First-principles data

r2SCAN gives a neutral Ga-on-Rh antisite (site 1 of 2) in MnRh2Ga4 (space group P4/mmm) (28-atom cell) a mean outward displacement of first-shell atoms from the defect site of 0.056 Å and a largest atomic shift in the host crystal of 0.102 Å.